First-principles data

Mg replacing Al near the interface of an amorphous Al$_2$O$_3$ layer on amorphous InGa$_3$Zn$_2$O$_8$, 0.0 Å deep in the a-InGa$_3$Zn$_2$O$_8$ layer measured from interface 1, bonded to 5 O by HISS (remark: one site in one model; shallow levels aren't counted) => stable charge with the Fermi level at the VBM of amorphous InGa3Zn2O8 1 e, stable charge with the Fermi level at the CBM of amorphous InGa3Zn2O8 -1 e
otherwise H-terminated Ge(110), reaction BCl3(g) → BCl2* + Cl* (dissociative adsorption) at two bonded surface atoms (bare Ge and bare Ge), 1.36 nm² surface cell by transition-state theory on RPBE//r²SCAN+rVV10 (remark: r2SCAN+rVV10 missed its lab check on barriers; a barrierless path may exist) => log10 of the rate of crossing the barrier in s⁻¹ (from the gas at 1 Torr, per free site, 300 °C) -0.9, log10 of the rate of crossing the barrier in s⁻¹ (from the gas at 1 Torr, per free site, 400 °C) -0.5, log10 of the rate of crossing the barrier in s⁻¹ (from the gas at 1 Torr, per free site, 500 °C) -0.2
SiFCH$_3$* → CH$_3$* + SiF* on the Si-terminated HfSi(210) surface (b < c < a) by RPBE//rev-vdW-DF2 (remark: not checked against measurements) => reaction energy (each species adsorbed separately) 1.21 eV
an O vacancy with added H near the interface of amorphous SiO2 on amorphous InGaZnO4, 3.1 Å into the amorphous InGaZnO4 from interface 2 by DFT-HSE06 (remark: one site in one model; shallow levels aren't counted; the passivant doesn't stay bonded at the defect; its depth differs with its charge) => stable charge with the Fermi level at the VBM of amorphous InGaZnO4 3 e, stable charge with the Fermi level at the CBM of amorphous InGaZnO4 1 e
AlN(0001) with 0.75 F per top-layer Al atom, C atom (bonded to 3 H and C; C-C 1.47 Å) of intact adsorbed acetylacetone (enol), areal coverage of 1.00 per square nanometer by HSE06 ΔSCF on r²SCAN+rVV10 geometries (remark: not checked against measurements; the slab has an unscreened polarization field; a bond of the surface opens) => core-level C 1s binding-energy shift (relative to C bonded to 3 H and C in gaseous Hacac, 1.50 Å from its heavy neighbour) -0.28 eV
extra H atom at an interstitial site near the amorphous HfO$_2$/amorphous Al$_2$O$_3$ interface, 2.7 Å from interface 1 in a-HfO$_2$, bonded to 1 O for q = +1 and to 2 Hf for q = -1 by DFT-HSE06 (remark: one site in one model; a metastable level; the H stays a proton, with its electrons on the stack's own atoms; this method missed its lab check) => transition level above valence band of amorphous HfO2 (0/-1) 2.23 eV, transition level below conduction band of amorphous HfO2 (0/-1) 3.32 eV, transition level above valence band of amorphous Al2O3 (0/-1) 2.40 eV, transition level below conduction band of amorphous Al2O3 (0/-1) 3.04 eV
gallium(III) nitride, Sc dopant on a Ga site next to interstitial N, charge +2, spin 1/2, about Cs symmetry, nucleus: Ga with 4 N at 1.92 to 1.97 Å, 4.68 Å from the atom with the most spin, mean of 2 alike by PBEsol on HSE06 geometries => net spin on the atom (in its Voronoi cell) 0.002 electrons
ruthenium metal (#194), sheared along [$\bar{1}$2$\bar{1}$0] on (10$\bar{1}$1), cell otherwise free to relax by DFT-r2SCAN => distance between the Ru-Ru neighbours that the load stretches most (at 0% shear strain) 2.704 Å, distance between the Ru-Ru neighbours that the load stretches most (at 1.4% shear strain) 2.719 Å, distance between the Ru-Ru neighbours that the load stretches most (at 3.5% shear strain) 2.743 Å, distance between the Ru-Ru neighbours that the load stretches most (at 7% shear strain) 2.786 Å, distance between the Ru-Ru neighbours that the load stretches most (at 10.5% shear strain) 2.834 Å
Mn interstitial in a-Al$_2$O$_3$, in charge state +3, E$_F$ = (E$_{VBM}$ + E$_{CBM}$)/2, averaged over the most favourable site per cell by DFT-r2SCAN (remark: not checked against measurements; a learned potential made the glass; the glass settled further in some cells) => solution energy (against bulk Mn) 1.46 eV, solution energy (against a free Mn atom) -1.77 eV
the reaction CH2* → CH* + H* on Al/Rh-terminated RhAl(110) precovered with 5.9 Al(CH3) per nm², 1.01 nm² cell by optB88-vdW//rev-vdW-DF2 (remark: not checked against measurements; an adsorbed state may be short-lived) => reaction energy (each species adsorbed separately) 0.57 eV
α-aluminium oxide (#167), Au dopant on an Al site, charge -1, spin 1/2, about C1 symmetry, nucleus: Au with 6 O at 2.05 to 2.42 Å, part of the defect and with the most spin by DD-PBE0 on HSE06 geometries (remark: transition-metal guests' couplings missed their lab check; the orbital term is left out, and may be large) => isotropic ¹⁹⁷Au hyperfine coupling a -171 MHz, axial ¹⁹⁷Au hyperfine coupling b (A∥ = a + 2b) -27.6 MHz
exchange reaction Al(C$_2$H$_5$)$_2$Cl(g) + Zn(C$_2$H$_5$)$_2$(g) → Al(C$_2$H$_5$)$_3$(g) + Zn(C$_2$H$_5$)Cl(g) by PW6B95-D3(BJ)//ωB97X-D3(BJ) (remark: not checked against measurements; the saddle lies below the separated products) => activation enthalpy at 298 K (from separated reactants, singlet path) -15.5 kJ/mol